r²SCAN+U predicts that Li7Mn5O12 (space group P-1) has a m_h* (4° from b) of 2.1 m0 and a hole effective mass at 13 degrees from the direction perpendicular to the bc plane of 9.6 m0. r2SCAN predicts that Rb2Li2GeO4 (space group P-1) has a hole mass along an axis tilted 22° from [11−1] of 2.7 m0 and a hole mass along an axis tilted 10° from [1−11] of 6.5 m0. r²SCAN+rVV10 predicts that C20H18N4O15P2V4 (space group P-1) has a hole effective mass at 2° from the a axis of 16 m0. r²SCAN+U gives Li2FeV(P2O7)2 (space group P1) a hole effective mass at 5° from the a axis of 4.9 m0 and a hole mass along an axis tilted 11° from [1−1−1] of 22 m0. r²SCAN+rVV10 gives Cs3La3ZrSe8 (space group R-3m) a valence-band hole effective mass within the ab plane of 0.80 m0 and a hole mass parallel to the c-axis of 9.1 m0. r2SCAN predicts that orthorhombic perovskite BaPbO3 has a hole eff. mass (a direction) of 0.44 m0, a hole mass parallel to the c-axis of 0.99 m0 and an effective hole mass parallel to b of 6.2 m0. r²SCAN+rVV10 predicts that CsSbSe2 (space group P21/c) has a hole effective mass m_h* at 6° from the (001) normal of 0.89 m0, an effective hole mass parallel to b of 1.2 m0 and a hole effective mass at 6° from the a axis of 2.4 m0. r2SCAN predicts that Y3ZrO6 (space group R-3) has a valence-band hole effective mass within the ab plane of 1.4 m0 and a hole mass parallel to the c-axis of 2.1 m0. r2SCAN predicts that Hg6Ge2O7 (space group C2/m) has a hole mass parallel to the c-axis of 0.58 m0, an effective hole mass parallel to b of 2.1 m0 and a m_h* (⊥ bc plane) of 7.7 m0. r2SCAN gives CoRhIO6 (space group P-31c) a valence-band hole effective mass within the ab plane of 5.5 m0 and a hole mass parallel to the c-axis of 4.5 m0. r²SCAN+U gives MgTi2O4 (space group P21) a hole effective mass at 22° from the a axis of 6.7 m0, a hole mass along an axis tilted 7° from [101] of 20 m0 and an effective hole mass parallel to b of 32 m0. r²SCAN+rVV10 gives FrZnCmSe3 (space group Cmcm) a hole eff. mass (a direction) of 0.35 m0, a hole mass parallel to the c-axis of 5.2 m0 and an effective hole mass parallel to b of 6.2 m0. r²SCAN+U predicts that Li3Fe2HP4O14 (space group P-1) has an effective hole mass parallel to b of 34 m0. r²SCAN+rVV10 predicts that La2GeTe (space group R3m) has a valence-band hole effective mass within the ab plane of 0.27 m0 and a hole mass parallel to the c-axis of 0.71 m0. r2SCAN gives CdAl2Se2S2 (space group C2) a hole effective mass at 6° from the a axis of 0.93 m0, an effective hole mass parallel to b of 3.8 m0 and a hole effective mass m_h* at 6° from the (001) normal of 4.5 m0. r2SCAN predicts that KLiCdO2 (space group C2/m) has an effective hole mass parallel to b of 0.95 m0, a hole effective mass at 7° from the a axis of 6.9 m0 and a hole effective mass m_h* at 7° from the (001) normal of 16 m0.